DFT-PBE run on LaNi2As2 (space group P4/nmm), (100) surface, 8.5 Å film finished: calculated band gap = 0.0 eV
DFT-PBEsol run on W2CuAl5 (space group No. 123) finished: density of states within about 0.4 eV of the Fermi level = 0.161 states/eV per atom
PBE+D3(BJ) run on Li2HgI4 (space group No. 111) finished: elastic constant C33 = 21.07 GPa, elastic constant C44 = 9.44 GPa, highest zone-centre vibration of the computed cell = 328.7 cm⁻¹, Poisson's ratio (Hill average) = 0.336, longitudinal speed of sound in a polycrystal = 2.209 km/s, transverse speed of sound in a polycrystal = 1.098 km/s
PBE+D3(BJ) run on SbP (space group Aem2), sheet, 3 layers (remark: doubtful) finished: density of states within about 0.2 eV of the Fermi level = 0.100 states/eV per atom
optB86b-vdW run on SnGeSi (space group No. 156), (11-20) slab, 8.3 Å film, hydrogen-capped finished: electron affinity = 3.6 eV
DFT-PBEsol run on KRbTa2O6 (space group No. 12) (remark: doubtful) finished: mean electron mass = 2.65 m_e
MACE-MPA-0 (machine-learned potential) run on LiSr3SbO6 (space group No. 167) finished: volume = 15 Å³/atom
PBE+D3 run on Sn2SiGeO8 (space group I-4) (remark: doubtful: it includes the strain energy of another functional's geometry) finished: energy of formation = -1.8 eV/atom
DFT (LDA) run on NaAgSc2Te2Se2 (space group No. 123) finished: energy of formation = -1.0 eV/atom
PET-OMat-S (machine-learned potential) run on TiNbMn3Fe (space group Cmc21) finished: bulk modulus = 175 GPa
DFT-PBEsol run on Zn6S3SeTe2 (space group No. 25), H_i[0], 24-atom cell finished: largest shift of a host atom = 0.213 Å
PET-OMAD-S (machine-learned potential) run on In8AlGa3P12 (space group P1) finished: longitudinal speed of sound in a polycrystal = 5.030 km/s, transverse speed of sound in a polycrystal = 2.722 km/s, elastic Debye temperature = 315.5 K
r2SCAN+D3(BJ) run on rhombohedral Bi2Se3 (space group R-3m), sheet, 2 layers finished: hole mass (harmonic mean over directions) = 9.135 m_e
DFT-r2SCAN run on ordered Cd0.25Mg0.75O (space group No. 115), Ga_Mg (site 2 of 2), 1 in 12 finished: substitution energy = 2.2 eV
DFT-r2SCAN run on MgSn2O4 (space group No. 74), Sn_Mg[0], 28-atom cell finished: calculated widest gap near the Fermi level = 1.121 eV, calculated gap between filled and empty levels = 1.121 eV
DFT-PBE run on Ta2NbN3 (space group P-62m) finished: lattice constant a = 5.117 Å, lattice constant c = 2.893 Å, density = 12.58 g/cm³, mean distance to the nearest neighbour = 2.231 Å, shortest distance between two atoms = 2.226 Å
GLLB-SC run on Zn6MoWN8 (space group No. 6) finished: hole mass (harmonic mean over directions) = 1.276 m_e
MACE-MPA-0 (machine-learned potential) run on TaNbO5 (space group No. 6), v_O[0] (site 1 of 5), 28-atom cell, from the pure elements (remark: doubtful) finished: defect formation energy = 4.2 eV
DFT-PBE run on Mg3NP (space group No. 62) finished: energy of formation = -0.8 eV/atom
DFT-PBEsol run on IrCo2Ga3 (space group No. 123), (110) slab, 8.3 Å film finished: mean distance to the nearest neighbour = 2.446 Å, distance between the film's outermost nuclei = 6.606 Å, shortest distance between two atoms = 2.364 Å
HSE06@PBE run on SnCd2F6 (space group No. 139), (100) slab, 4.0 Å film finished: calculated band gap = 3.0 eV
HSE06@PBE run on ordered AlSe0.5S0.5 (space group No. 186), 2D slab, 3 layers (remark: doubtful) finished: electron affinity = 4.0 eV
DFT-PBEsol run on L12 ScPd3 (space group Pm-3m), neutral Pd vacancy, 32-atom cell (remark: doubtful) finished: density of states within about 0.4 eV of the Fermi level = 0.511 states/eV per atom
DFT-r2SCAN run on VMnCrAlO6 (space group No. 146) (remark: doubtful: it includes the strain energy of another functional's geometry) finished: energy of mixing from VCr2AlO6 and VMn2AlO6 in the R3 structure = 5.969 meV/atom
PBEsol+U run on HfZrTi2O8 (space group No. 47) (remark: doubtful: it includes the strain energy of another functional's geometry) finished: energy of mixing from ZrTiO4 and HfTiO4 in the Pmmm structure = -0.245 meV/atom
DFT (LDA) run on trigonal Te (space group No. 152), (0001) slab, 6.0 Å film finished: surface energy = 0.3 J/m2
DFT-PBEsol run on GdCl3 (space group No. 176) finished: largest spin moment on one atom = 6.791 μB
MACE-MPA-0+D3(BJ) (machine-learned potential) run on YScTaNbO8 (space group No. 3) finished: energy of formation = -3.3 eV/atom
DFT-r2SCAN run on Ti4CN3 (space group No. 123), (110) slab, 4.2 Å film (remark: doubtful: it includes the strain energy of another functional's geometry) finished: surface energy = 1.6 J/m2
DFT-PBEsol run on MgZnSi2O6 (space group No. 146), vanadium atom occupying a silicon lattice site (site 1 of 2), 1 in 8 finished: lattice constant a = 4.788 Å, lattice constant c = 13.69 Å, mean distance from the doped site to its 6 nearest neighbours = 1.911 Å, change in volume per atom = 1.532 %
DFT-PBEsol run on FeCoSi4 (space group No. 166), (11-20) slab, 3.8 Å film (remark: doubtful) finished: mean distance to the nearest neighbour = 2.270 Å, distance between the film's outermost nuclei = 2.073 Å, shortest distance between two atoms = 2.264 Å
rev-vdW-DF2 run on BaSnF4 (space group P4/nmm), sheet, 2 layers finished: cleavage energy = 0.2 J/m2